Calculated properties

gas-phase oxidative addition of HCl to IrH(CO)₃ to form IrH₂Cl(CO)₃ by transition-state theory with Eckart tunneling on PW6B95-D3(BJ)//ωB97X-D3(BJ) (remark: the same calculation in ωB97M-V missed its lab check on rates; may be far slower at low pressure) -> log10 of the rate constant in cm³ molecule⁻¹ s⁻¹ (100 °C, high-pressure limit) -19.9, log10 of the rate constant in cm³ molecule⁻¹ s⁻¹ (200 °C, high-pressure limit) -18.5, log10 of the rate constant in cm³ molecule⁻¹ s⁻¹ (300 °C, high-pressure limit) -17.5, log10 of the rate constant in cm³ molecule⁻¹ s⁻¹ (400 °C, high-pressure limit) -16.8
gas-phase oxidative addition of NH₃ to RhCl(CO) to form RhH(NH₂)Cl(CO) by transition-state theory with Eckart tunneling on r2SCAN-D4//ωB97X-D3(BJ) (remark: the same calculation in ωB97M-V missed its lab check on rates; needs a change of spin, so may be far slower; may be far slower at low pressure) -> log10 of the rate constant in cm³ molecule⁻¹ s⁻¹ (100 °C, singlet path, high-pressure limit) -12.0, log10 of the rate constant in cm³ molecule⁻¹ s⁻¹ (200 °C, singlet path, high-pressure limit) -12.1, log10 of the rate constant in cm³ molecule⁻¹ s⁻¹ (300 °C, singlet path, high-pressure limit) -12.2, log10 of the rate constant in cm³ molecule⁻¹ s⁻¹ (400 °C, singlet path, high-pressure limit) -12.2
gas-phase reaction RuO4 + cyclo[NHSiH2NHSiH2] → RuO3(cyclo[NSiH2NHSiH2])(OH), second reactant: a molecular model of a silazane ring of two Si; surface modeled: silicon nitride by transition-state theory with Eckart tunneling on PW6B95-D3(BJ)//ωB97X-D3(BJ) (remark: not checked against measurements; a structure keeps a stray imaginary mode; spin-contaminated) -> log10 of the rate constant in cm³ molecule⁻¹ s⁻¹ (100 °C, high-pressure limit) -32.2, log10 of the rate constant in cm³ molecule⁻¹ s⁻¹ (200 °C, high-pressure limit) -28.4, log10 of the rate constant in cm³ molecule⁻¹ s⁻¹ (300 °C, high-pressure limit) -25.9, log10 of the rate constant in cm³ molecule⁻¹ s⁻¹ (400 °C, high-pressure limit) -24.1
the gas-phase reaction HfCp2Cl2 + SiH3NHSiH3 → Hf(N(SiH3)2)Cp2Cl + HCl, second reactant: a molecular model of an imide bridge; surface modeled: silicon nitride by transition-state theory with Eckart tunneling on PW6B95-D3(BJ)//ωB97X-D3(BJ) (remark: not checked against measurements) -> log10 of the rate constant in cm³ molecule⁻¹ s⁻¹ (100 °C, high-pressure limit) -25.5, log10 of the rate constant in cm³ molecule⁻¹ s⁻¹ (200 °C, high-pressure limit) -23.6, log10 of the rate constant in cm³ molecule⁻¹ s⁻¹ (300 °C, high-pressure limit) -22.4, log10 of the rate constant in cm³ molecule⁻¹ s⁻¹ (400 °C, high-pressure limit) -21.4